DFT results

Within HSE06@PBE, orthorhombic GeS (Pnma) is found to have a theoretical widest gap near the Fermi level of 1.767 eV and a theoretical gap between filled and empty levels of 1.767 eV. When GeS (Pnma) is measured, the band gap is 1.65 eV.